Calculations on a Zn atom (bonded to 4 O at 1.94 to 2.06 Å) in non-crystalline In–Ga–Zn oxide with [In]:[Ga]:[Zn] = 3:1:2 (quenched structure 7, no defects) with r2SCAN (remark: such values missed their lab check; a learned potential made the glass) yield an electric quadrupole interaction constant C_Q(⁶⁷Zn) of 14.6 MHz and a quadrupolar asymmetry of 0.61. With LAK on r²SCAN geometries, we obtain for a Zn atom (bonded to 5 O; 2.60 Å from the defect) at interstitial H (charge +1; as a hydroxyl; nearest metals In at 2.4 Å, Zn at 2.5 Å, Zn at 2.6 Å, In at 2.6 Å and Ga at 2.7 Å) in amorphous InGaZnO4 (remark: such values missed their lab check; a learned potential made the glass) an electric quadrupole interaction constant C_Q(⁶⁷Zn) of 27.9 MHz.